Simulation summary

| compound | system | theory | remark | E<sub>seg</sub> relative to the most stable bulk Ir site (negative = bound) [eV] |
|---|---|---|---|---|
| F transport along the coincidence interface of Ir(111) with SiO<sub>2</sub>(0001) (α-quartz, O-terminated) | matched at 13:4 surface cells, rotated by 13.9°, SiO2 strained by -0.4% and -0.4% | r²SCAN | this method missed its lab check; an idealized interface; metastable, as the host can rebuild around the defect; some host atoms leave their sites in the lowest form; the defect probably lies lower away from the interface | -4.00 |
| F diffusion along the coherent interface of Ir(111) with Ru(0001) | matched at 1:1 surface cells, rotated by 0°, Ru strained by 0.5% and 0.5% | GGA-PBEsol | the same calculation in r2SCAN missed its lab check; an idealized interface | -0.30 |
| B diffusion along the Σ5 (001) twist grain boundary in fcc Ir | - | RPBE | the same calculation in r2SCAN missed its lab check | -1.25 |
| Th diffusion along the coincidence interface of Ir(111) with bcc Ta(110) | matched at 6:5 surface cells, rotated by 19.5°, Ta strained by 0.8% and -1.3% | GGA-PBEsol | the same calculation in r2SCAN missed its lab check; an idealized interface | -0.73 |
| S diffusion along the coincidence interface of Ir(111) with N-terminated wurtzite AlN(000-1) | matched at 4:3 surface cells, rotated by 30°, AlN strained by 1% and 1% | GGA-PBEsol | the same calculation in r2SCAN missed its lab check; an idealized interface | -2.61 |